r²SCAN gives hafnium zirconium oxide (HfZr3O) (R3) a rigidity modulus of 67 GPa and a Young's modulus (Y) of 172 GPa. r²SCAN predicts that intermetallic PaFeAl (P-62m) has a rigidity modulus of 43 GPa and a Young's modulus (Y) of 113 GPa. r²SCAN gives WRh7 (Fm-3m) a rigidity modulus of 169 GPa and a Young's modulus (Y) of 426 GPa. r²SCAN gives calcium ruthenium arsenide (CaRu2As2) (I4/mmm) a rigidity modulus of 59 GPa and a Young's modulus (Y) of 148 GPa. r²SCAN predicts that VB (Pnma) has a rigidity modulus of 251 GPa and a Young's modulus (Y) of 583 GPa. r²SCAN predicts that intermetallic Mn4Fe3In2 (P-1) has a rigidity modulus of 38 GPa and a Young's modulus (Y) of 100 GPa. r²SCAN predicts that Mn2Te3O8 (C2/c) has a rigidity modulus of 25 GPa and a Young's modulus (Y) of 62 GPa. r²SCAN predicts that magnesium aluminum arsenide (MgAl2As2) (R-3m) has a rigidity modulus of 41 GPa and a Young's modulus (Y) of 103 GPa. r2SCAN+rVV10 gives samarium telluride (Sm2Te3) (Pnma) a rigidity modulus of 30 GPa and a Young's modulus (Y) of 77 GPa. r²SCAN gives Sc5ZrCu4 (P4mm) a rigidity modulus of 42 GPa and a Young's modulus (Y) of 108 GPa. r²SCAN predicts that NiZnGa (P42/mmc) has a rigidity modulus of 58 GPa and a Young's modulus (Y) of 149 GPa. r²SCAN predicts that TaNb2Be2 (P4/mbm) has a rigidity modulus of 95 GPa and a Young's modulus (Y) of 242 GPa. r²SCAN gives CuGeAsS (Pmn2_1) a rigidity modulus of 40 GPa and a Young's modulus (Y) of 101 GPa. r²SCAN gives Zn4TeSe3 (R3m) a rigidity modulus of 29 GPa and a Young's modulus (Y) of 74 GPa. r²SCAN gives V4Ru5Zn (P4/mmm) a rigidity modulus of 110 GPa and a Young's modulus (Y) of 286 GPa. r2SCAN+rVV10 gives intermetallic IrCuAl2 (Cmme) a rigidity modulus of 109 GPa and a Young's modulus (Y) of 275 GPa. r2SCAN+rVV10 predicts that NiPd2Te2 (Ibam) has a rigidity modulus of 28 GPa and a Young's modulus (Y) of 78 GPa. r²SCAN predicts that lanthanum silver nitride (La3AgN) (Pnma) has a rigidity modulus of 25 GPa and a Young's modulus (Y) of 68 GPa. r²SCAN gives ScMgMo (P4/nmm) a rigidity modulus of 47 GPa and a Young's modulus (Y) of 117 GPa. r2SCAN+rVV10 predicts that tin selenide (SnSe2) (I4/mcm) has a rigidity modulus of 21 GPa and a Young's modulus (Y) of 55 GPa. r²SCAN predicts that intermetallic La2Pd2Al (C2/c) has a rigidity modulus of 25 GPa and a Young's modulus (Y) of 69 GPa. r2SCAN+rVV10 gives InBi (F-43m) a rigidity modulus of 16 GPa and a Young's modulus (Y) of 43 GPa. r²SCAN predicts that Sc3GeC (Pm-3m) has a rigidity modulus of 91 GPa and a Young's modulus (Y) of 215 GPa. r2SCAN+rVV10 predicts that mercury zinc tin antimonide (HgZnSn2Sb4) (I-4) has a rigidity modulus of 23 GPa and a Young's modulus (Y) of 60 GPa. r²SCAN gives palladium cadmium lead sulfide (Pd3CdPbS2) (R-3m) a rigidity modulus of 25 GPa and a Young's modulus (Y) of 66 GPa. r2SCAN+rVV10 predicts that yttrium platinum antimonide (YPtSb) (F-43m) has a rigidity modulus of 54 GPa and a Young's modulus (Y) of 140 GPa. r2SCAN+rVV10 predicts that intermetallic La2Pb5 (Cmmm) has a rigidity modulus of 28 GPa and a Young's modulus (Y) of 72 GPa. GGA-PBEsol predicts that chromium germanide (Cr3Ge) (Pm-3n) has a rigidity modulus of 145 GPa and a Young's modulus (Y) of 365 GPa. r2SCAN+rVV10 predicts that Bi24RhSb7S48 (P1) has a rigidity modulus of 9 GPa and a Young's modulus (Y) of 25 GPa. r²SCAN predicts that copper titanium nitride (CuTi6N4) (R-3m) has a rigidity modulus of 119 GPa and a Young's modulus (Y) of 299 GPa. r²SCAN gives lanthanum aluminum oxide (La3Al2O7) (I4/mmm) a rigidity modulus of 107 GPa and a Young's modulus (Y) of 271 GPa. r²SCAN gives intermetallic BaAg5Al7 (Imm2) a rigidity modulus of 48 GPa and a Young's modulus (Y) of 120 GPa.